At the RPBE level, a (103)-oriented tetragonal Li₅NiCu₂Sn₃ surface (I4̄m2, #119) (remark: on the second side of (103), next to Li and Ni) shows a final-state energy EFS for H₂ dissociation (adjacent fragments, RPBE) of -0.35 eV.
At the RPBE level, a (001)-oriented orthorhombic Y₃Pd₃Ga₈ surface (Immm, #71) (remark: on (001), nearest to Ga) shows a final-state energy EFS for H₂ dissociation (adjacent fragments, RPBE) of -0.22 eV.
At the RPBE level, a (0001)-oriented rhombohedral Ni₂ZnGe₃ surface (R3̄m, #166) (remark: on (0001), next to Ge and Ni) shows a final-state energy EFS for H₂ dissociation (adjacent fragments, RPBE) of 0.83 eV.